Calculated properties

Task: estimate the HSE06 on r2SCAN+rVV10 geometries result for polar orthorhombic (Pca21) HfO2 with Be on 3.12% of the cation sites and compensating vacancies on 1.56% of the O sites ((001) film at 0% biaxial strain, one quasi-random Hf31BeO63 cell, uniform polarization reversal through the tetragonal structure) (remark: not checked against measurements; the tetragonal structure is distorted).
Answer: energy barrier for polarization reversal 48.8 meV per formula unit

Task: estimate the HSE06 result for a substitutional Pt impurity neighboring a substitutional Se impurity (PtSi–SeSi) in diamond cubic silicon (in its lowest form at each charge).
Answer: formation energy change ΔE_form at the VBM for defect charge +1 and a -1.5% hydrostatic change in cell volume 22 meV, formation energy change ΔE_form at the VBM for defect charge +1 and a +1.5% hydrostatic change in cell volume -23 meV, change in defect formation energy at -2% biaxial strain in the (001) plane, most favorable orientation, charge state +1, Fermi level at the VBM -6 meV, change in defect formation energy at +2% biaxial strain in the (001) plane, most favorable orientation, charge state +1, Fermi level at the VBM -7 meV, ΔE_form (-1% strain, uniaxial stress ∥ [110], q = +1, EF at VBM, most stable orientation) -17 meV and ΔE_form (+1% strain, uniaxial stress ∥ [110], q = +1, EF at VBM, most stable orientation) -23 meV

Q: What does r²SCAN give for Tc on Al's site in α-Al2O3 in R-3c (net spin 1 μB at charge -1 and 0 μB at charge -2) (remark: a lower electronic state was found; such values missed their lab check)?
A: The E(q = -1, Req of q = -2) − E(q = -1, Req of q = -1) is 1.27 eV, the electron–phonon coupling strength (Huang–Rhys factor) in charge state -1, from the geometry of charge state -2 is 20, the effective phonon energy at charge -1, -1/-2 configuration coordinate is 54 meV, the E(q = -2, Req of q = -1) − E(q = -2, Req of q = -2) is 1.18 eV, the electron–phonon coupling strength (Huang–Rhys factor) in charge state -2, from the geometry of charge state -1 is 19 and the effective phonon energy at charge -2, -1/-2 configuration coordinate is 53 meV.

Q: What does r²SCAN give for Cl on Te's site next to interstitial H in ZnTe in F-43m (charge 0, C2v symmetry, atom: the defect's H, with 2 Zn as neighbours)?
A: The single-atom spring constant k_max along the stiffest direction with all other atoms clamped is 8.09 eV/Å², the second-largest eigenvalue of the single-atom Hessian (all other atoms frozen) is 1.78 eV/Å², the smallest eigenvalue of the on-site force-constant matrix with all other atoms held fixed is 1.16 eV/Å² and the harmonic ZPE(H) − ZPE(D) is 49 meV.

Q: What does rev-vdW-DF2 give for SiH3N(C(CH3)(NCH(CH3)2))(CH(CH3)2)(ads) on CoSi2(110) with Co/Si surface termination (remark: a lower, chelated state may have been missed; some starts fell apart, so it may be short-lived)?
A: The nearest surface Co distance from adsorbate C is 2.05 Å, the nearest surface Si distance from adsorbate N is 1.78 Å and the nearest surface Co distance from adsorbate N is 2.10 Å.

Q: What does rev-vdW-DF2 give for the C–H activation step 1,3-CHD(ad) → c-CH2CHCHCHCHCH(ad) + H(ad) on copper (111) (chd: 1,3-cyclohexadiene) (remark: this method missed its lab check)?
A: The Ea from the adsorbed reactant is 0.70 eV and the transition-state energy referenced to the vapor-phase reactant is 0.01 eV.

Q: What does HSE06 on r2SCAN geometries give for a Zn atom (bonded to 4 O at 1.97 to 2.06 Å) in a-In-Zn-O (cation ratio In:Zn = 1:5) (defect-free, quenched sample 5) (remark: such values missed their lab check; a learned potential made the glass)?
A: The ⁶⁷Zn NQCC (C_Q) is -7.8 MHz.

Task: estimate the r²SCAN result for Re migration by the interstitial mechanism in RuSi in Pm-3m.
Answer: net atomic charge of Re from Bader analysis, lowest-energy state -0.60 e, local magnetic moment on Re in the most stable configuration 0 Bohr magnetons, defect-induced volume change upon relaxation, lowest-energy state 28.2 Å³, shortest Re–Si interatomic distance in the most stable configuration 2.54 Å and shortest Re–Ru interatomic distance in the most stable configuration 2.96 Å

Q: What does r²SCAN give for an O atom (bonded to 3 Ga at 1.80 to 1.99 Å) in amorphous Ga2O3 (defect-free, quenched sample 5) (remark: such values missed their lab check; a learned potential made the glass)?
A: The ¹⁷O QCC (C_Q) is 3.32 MHz and the electric field gradient asymmetry parameter is 0.42.

Q: What does RPBE//r2SCAN+rVV10 give for the reaction Ca* + WCl6(g) → [1 W in Ca's place, with 4 Cl adsorbed]* + CaCl2(g) at a top Ca atom (originally bonded to 5 O) on bare CaO(100) (1.37 nm² cell) (remark: not checked against measurements)?
A: The energy of reaction for the conversion is -4.90 eV.

Task: estimate the RPBE//rev-vdW-DF2 result for the reaction Ni(CO)4* → Ni(CO)3* + CO* on Ni-terminated δ-Ni2Si(100) (axes b < a < c) precovered with 3.8 CO per nm² (1.05 nm² cell) (remark: the layer rearranges into a higher form than its reference, and a lower one may exist; it may split as it lands; only an estimate, as no saddle converged).
Answer: Ea from the adsorbed reactant 0.06 eV

Q: What does r²SCAN give for a Sc atom occupying a Hf lattice site neighboring an O vacancy (ScHf–VO) in monoclinic hafnium oxide in P21/c (on the O site with 4 Hf neighbours at a mean 2.20 Å, net spin 1 μB at charge 0 and 0 μB at charge -1, in a metastable form at charge 0) (remark: the host also self-traps holes; such values missed their lab check)?
A: The free-to-bound emission linewidth at 0 K (hole capture in charge state -1) is 0.48 eV.

Task: estimate the optB88-vdW//rev-vdW-DF2 result for HCOOH(ads) → CHOH(ads) + O(ads) on chd-precovered (1.2 nm⁻²) Ru(10-15) (1.69 nm² cell, chd: 1,3-cyclohexadiene) (remark: the same calculation in rev-vdW-DF2 missed its lab check on clean surfaces' barriers).
Answer: Ea from the adsorbed reactant 0.66 eV and reverse barrier referenced to the products adsorbed separately 1.53 eV

Task: estimate the RPBE result for an isolated Mo adatom on Ag(111) under 1.5% biaxial tensile strain (remark: not checked against measurements).
Answer: activation energy for adatom hopping along the easiest direction 0.028 eV

Task: estimate the r²SCAN result for an O atom (bonded to 1 In and 2 Zn; 3.82 Å from the defect) at interstitial H (charge +1; as a hydroxyl; nearest metals In at 2.5 Å, In at 2.5 Å, In at 2.8 Å, In at 3.0 Å and In at 3.3 Å) in amorphous In-Ga-Zn oxide (In:Ga:Zn = 4:1:1) (remark: not checked against measurements; a learned potential made the glass; without the cell's charged background, about 0.2 eV higher per unit of positive charge; with the core hole its sign may differ).
Answer: O 1s binding energy shift without final-state effects, relative to the O average in the defect-free film -0.64 eV and O 1s binding energy shift without final-state effects, relative to the same atom in the absence of the defect 0.10 eV

Q: What does LAK + Landauer transport give for the Ag-decorated Σ5 (310)[001] symmetric tilt grain boundary in bcc Mo (substituting for Mo, 3.19 solute atoms per nm²) (remark: the same calculation in r2SCAN missed its lab check on pure metals' clean boundaries; may not be converged)?
A: The solute contribution to the specific grain boundary resistance is 0.478 fΩ m², the area-specific resistance is 1.18 fΩ m², the average electron reflection coefficient is 58.3 % and the Landauer conductance per unit cross-sectional area is 0.4935 ×10¹⁵ S/m².

Task: estimate the rev-vdW-DF2 result for Ti on W's site in free-standing monolayer 2H-WTe2 (remark: not checked against measurements).
Answer: formation energy for charge state q = 0, with μ_Ti from hexagonal close-packed Ti and μ_W from body-centered cubic W -1.07 eV

Q: What does r²SCAN give for O_i near the interfaces of the HfO2/SiO2/Si(110) stack (0.7 Å into the amorphous SiO2 from interface 1, the upper (110) face of Si against SiO2, bonded to 2 Si at charge 0, bonded to 2 Si at charge -2, Fermi level at the VBM of Si, against O2 molecules) (remark: one site in one model; the defect moves or rebonds away from this site; not checked against measurements)?
A: The E_f (q = 0) is -4.12 eV.

Task: estimate the ωB97X-D3(BJ) result for the transition state for conversion of WOCl4 and CH3SH into WO(CH3S)Cl3 and HCl by homogeneous vapor-phase protonolysis (singlet path).
Answer: absolute value of the imaginary frequency 604 cm-1 and net Hirshfeld charge on the first reactant moiety -0.10 e

Task: estimate the HSE06 result for an Ir atom occupying an In lattice site (IrIn) in InAl3As4 in P-43m (an ordered alloy).
Answer: nearest-neighbour distance dNN of Ir (neighbour: As), charge -1 2.44 Å, off-centre displacement of the Ir atom at charge -1 0.00 Å, nearest-neighbour distance dNN of Ir (neighbour: As), charge -3 2.42 Å and off-centre displacement of the Ir atom at charge -3 0.49 Å

Q: What does ωB97M-V//r2SCAN+rVV10 give for the reaction N-H* + Co(iPr-amd)2 → N-Co(iPr-amd)* + HiPr-amd (first ligand exchange; iPr-amd = N,N'-diisopropylacetamidinato) on β-Si3N4(0001) with 6.0 NH2 and 6.0 NH per nm² (1.50 nm² cell) (remark: r2SCAN+rVV10 missed its lab check on barriers; a higher saddle may lie on the way; a structure isn't fully relaxed)?
A: The transition state energy with respect to the isolated reactants is -0.55 eV.

Task: estimate the HSE06 result for a C-on-Si antisite defect neighboring a Si vacancy (CSi–VSi) in 3C-silicon carbide (3C polytype, charge -1, spin 3/2, about Cs symmetry, nucleus: C with 3 Si at 1.83 Å, 3.38 Å from the atom with the most spin, mean of 2 alike).
Answer: principal ¹³C hyperfine coupling constant of smallest magnitude 31.0 MHz, ¹³C hyperfine tensor eigenvalue with the second-largest absolute value 31.1 MHz, principal ¹³C hyperfine coupling constant of largest magnitude 80.4 MHz and core-polarization correction to the ¹³C Fermi-contact hyperfine coupling -18.9 MHz

Q: What does CCSD(T)//ωB97X-D3(BJ) give for the gas-phase oxidative addition RuCl2(CO)2 + HI → RuHCl2I(CO)2 (remark: the same calculation in ωB97M-V missed its lab check on transition metals' reaction enthalpies)?
A: The ΔH_rxn at 298 K is -7.9 kJ/mol.

Q: What does r2SCAN+rVV10 give for the etch step *InF + *O + HF(g) + HF(g) → *InF-F + *O-H + HF(g) (HF splitting its H-F bond over InF and O, with a second HF as the proton's relay) on fluorinated bixbyite In2O3(111), with 3.4 bridging F per nm² (at a site with one In that starts bonded to O at 2.15, O at 2.16, O at 2.20, O at 2.25, O at 2.27 and F at 2.28 Å, 1.78 nm² cell)?
A: The vacuum-referenced highest occupied eigenvalue of the slab prior to the step is -7.26 eV, the lowest unoccupied orbital energy of the initial slab on the absolute vacuum scale is -5.52 eV, the highest occupied eigenvalue of the reacted slab, referenced to the vacuum level, with no gas-phase products present is -7.43 eV and the lowest unoccupied energy level of the slab relative to vacuum after the reaction step and removal of any gaseous product is -5.66 eV.

Q: What does r2SCAN+rVV10 give for vacancy-compensated Ca-doped Pca2₁ Hf0.5Zr0.5O2, Ca on 6.25% of cation sites and vacancies on 3.12% of O sites ((111) film at 0% biaxial strain, one quasi-random Hf15Zr15Ca2O62 cell, lowest unconstrained path found for polarization reversal in 32 formula units) (remark: not checked against measurements)?
A: The energy barrier for polarization reversal is 28.2 meV per formula unit.

Q: What does r²SCAN give for an O atom (bonded to 1 Ga and 2 Zn; 2.05 Å from the defect) at interstitial H (charge -1; as a hydroxyl; nearest metals Zn at 2.4 Å, Zn at 2.5 Å, Ga at 2.6 Å, Ga at 2.8 Å and Zn at 3.0 Å) in amorphous Ga-Zn oxide (Ga:Zn = 1:1) (remark: such values missed their lab check; a learned potential made the glass; metals trap two of the electrons; includes a lasting rearrangement of the glass)?
A: The ¹⁷O QCC (C_Q) is 4.80 MHz and the electric field gradient asymmetry parameter is 0.53.

Task: estimate the r2SCAN+rVV10 result for interstitial H inside the layer in free-standing monolayer GaSe (remark: not checked against measurements).
Answer: formation enthalpy of the neutral defect with respect to H2(g) 1.56 eV

Q: What does r²SCAN give for polar Pca2₁ ZrO2 with cation-site fractions of 6.25% Ca and 6.25% W (stress-free, one quasi-random Zr28Ca2W2O64 cell, uniform polarization reversal with the polar and spacer layers swapping roles) (remark: the same calculation in r2SCAN+rVV10 missed its lab check; real films switch at far lower fields)?
A: The intrinsic coercive field from the maximum slope of the switching path, forward is 4.7 MV/cm and the theoretical intrinsic coercivity from the steepest slope of the polarization-reversal path, backward is 7.6 MV/cm.

Q: What does PBEsol on HSE06 geometries give for a Be atom occupying a Zr lattice site (BeZr) in monoclinic zirconia in P21/c (charge -1, spin 1/2, about C1 symmetry, nucleus: Zr with 7 O at 2.04 to 2.27 Å, 2.27 Å from the atom with the most spin) (remark: this charge is never the stable one; the isotropic part is numerically unsure by about 3 MHz; the isotropic part lacks core polarization)?
A: The isotropic component of the ⁹¹Zr hyperfine tensor is 5.35 MHz.

Q: What does PBEsol + Landauer transport give for cobalt impurity at the Σ5 (310)[001] symmetric tilt boundary in fcc iridium (substituting for Ir, 1.07 solute atoms per nm²) (remark: the same calculation in r2SCAN missed its lab check on pure metals' clean boundaries; the solute hardly binds there; the solute's site lies off the boundary plane; what a magnetic solute adds depends strongly on the functional; the functionals differ on the solute's moment; may not be converged)?
A: The solute contribution to the specific grain boundary resistance is 0.004 fΩ m², the area-specific resistance is 0.788 fΩ m², the average electron reflection coefficient is 61.9 % and the Landauer conductance per unit cross-sectional area is 0.7848 ×10¹⁵ S/m².

Q: What does PBE0-D3(BJ)//ωB97X-D3(BJ) give for the exit-channel complex of the gas-phase reaction Co(acac)2 + SiH2Cl2 → Co(acac)Cl + SiH2ClOC(CH3)(CHC(CH3)(O)) (quartet; acac: acetylacetonate) (remark: not checked against measurements)?
A: The enthalpy relative to the separated reactants at 298 K is -46.4 kJ/mol.

Q: What does r2SCAN+rVV10 give for the etch step (*NH)(*O)SiF2 + HF(g) + H2O(g) → (*O)SiF3···*NH2 + H2O(g) (HF adding across the Si-N back bond, with H2O as the proton's relay; once the site has reacted with 1 HF) on amorphous Si2N2O surface with 1.7 NH2/nm², 3.4 OH/nm² and 3.4 NH/nm² (at the Si that starts bonded to F at 1.58, F at 1.60, O at 1.62 and N at 1.68 Å, 1.18 nm² cell) (remark: not checked against measurements; one patch of a glass that a learned potential made; one site of one small amorphous model; the surface is metastable, as it has a lower form)?
A: The energy of co-adsorption of both molecules prior to reaction (exothermic negative) is -1.71 eV.